DFT results

bare monoclinic ZrO2(-111), surface Zr atom (bonded to 6 O, and to Cl of the adsorbate; 1.3 Å below the adsorbate-free surface's top heavy atom; one of 4 alike) beside the adsorbed product of the step TiCl3* → TiCl2* + Cl* (earlier: TiCl4 dissociates at its bond to Cl), coverage 0.75 per nm² by r²SCAN+rVV10 (remark: the product may have lower forms) → shortest bond length Zr-O 2.02 Å, longest bond length Zr-O 2.26 Å, bond length Zr-Cl (to the adsorbate) 2.71 Å